{"compound": "AcAs", "space_group": "#225", "method": "r2SCAN with spin-orbit coupling", "E_inv (r2SCAN, negative for inverted bands) [eV]": 0.26}